According to HSE06 ΔSCF on r²SCAN+rVV10 geometries, a surface O atom (bonded to 2 Si, and to Zr of the adsorbate; 1.2 Å below the adsorbate-free surface's top heavy atom; one of 2 alike) beside intact adsorbed Zr(NMe2)4 on amorphous SiO2 with 4.1 OH groups/nm² (coverage 0.69 × 10¹⁴ cm⁻²) (remark: its lab check passed, but had no case like this; one small patch, and a learned potential made the glass; the surface is metastable, as it has a lower form; at best metastable, as a reacted form is lower) has an O 1s binding energy (referenced to the vacuum level of the adsorbate-free surface, calibrated to one measured line) of 537.53 eV and an O 1s relative binding energy (substrate line set to zero) of -0.64 eV.